Calculated properties

Calculations on Hf3TaNi4InSn3 (space group P-4m2, no. 115) with r²SCAN yield a formation energy per atom of -0.54 eV/atom.
In the lab, VB (Cmcm) shows a formation enthalpy of -33.1 kcal/mol (298 K). With r²SCAN, we obtain for VB (vanadium monoboride) (space group Pnma, no. 62) (ISPIN = 1) a formation energy per atom of -0.91 eV/atom.
With r²SCAN, we obtain for Ag3Pb2Ge3P6 (space group I-43m) a formation energy per atom of -0.05 eV/atom.
With r²SCAN, we obtain for L12 AgAu3 a formation energy per atom of -0.06 eV/atom.
Calculations on PbGeO4 (space group Pbcn, no. 60) with r²SCAN yield a formation energy per atom of -1.41 eV/atom.
Calculations on TbCuS2 (space group P21/c) with r2SCAN+rVV10 yield a formation energy per atom of -1.65 eV/atom.
Calculations on copper niobium oxide (CuNbO3) (space group C2/m, no. 12) with r2SCAN+U yield a formation energy per atom of -2.23 eV/atom.
Calculations on Cs2Ru8Ir4Al7Ge3Si2 (space group I4/mmm, no. 139) with r2SCAN+rVV10 yield a formation energy per atom of -0.62 eV/atom.
In the lab, Bi2O3 (monoclinic, P21/c) shows a formation enthalpy of -574 kJ/mol, or -1.19 eV/atom (298 K). Calculations on β-bismuth(III) oxide with HSE yield a formation energy per atom of -1.10 eV/atom.
Calculations on PtSnOsTe2S (space group P21) with r²SCAN yield a formation energy per atom of -0.34 eV/atom.
With r²SCAN, we obtain for CsTiNbVW8Si22N44 (space group Pm, no. 6) a formation energy per atom of -1.14 eV/atom.
With BEEF-vdW, we obtain for Tm4Ir3Pt9 intermetallic (space group Pm-3m, no. 221) a formation energy per atom of -0.91 eV/atom.
As measured, VSi2 (P6222) has a formation enthalpy of -30 kcal/mol (298 K). With r²SCAN, we obtain for VSi2 (vanadium disilicide) (space group Cmcm, no. 63) a formation energy per atom of -0.28 eV/atom.
Calculations on NiHf(BO3)2 (space group Pnn2, no. 34) with r2SCAN+U yield a formation energy per atom of -2.70 eV/atom.
Calculations on magnesium zinc gallium bromide (MgZnGaBr7) (space group Cc, no. 9) with HSE yield a formation energy per atom of -1.17 eV/atom.
Calculations on Zn8Ge3SiO16 (space group P-4m2, no. 115) with HSEsol yield a formation energy per atom of -1.79 eV/atom.
Calculations on titanium gallium nitride (Ti3GaN) (space group Pm-3m, no. 221) with r²SCAN yield a formation energy per atom of -1.06 eV/atom.
With r²SCAN, we obtain for Sr3AlZrTaO9 (space group P3m1) a formation energy per atom of -3.42 eV/atom.
With r2SCAN+rVV10, we obtain for Cs6OTe (space group R-3m) a formation energy per atom of -0.93 eV/atom.
With r²SCAN, we obtain for lanthanum scandium oxide (LaSc3O5) (space group Cmcm, no. 63) a formation energy per atom of -3.46 eV/atom.
With r²SCAN, we obtain for CuZnSi3N5 (space group P2_1, no. 4) a formation energy per atom of -0.88 eV/atom.
Calculations on lithium barium bismuth telluride (LiBa4BiTe3) (space group Pmmn, no. 59) with r2SCAN+rVV10 yield a formation energy per atom of -1.72 eV/atom.
Calculations on La3Si2O (space group C2/c, no. 15) with r²SCAN yield a formation energy per atom of -1.50 eV/atom.
With r2SCAN+U+rVV10, we obtain for Ca7AgW8O32 (space group P-4) a formation energy per atom of -2.64 eV/atom.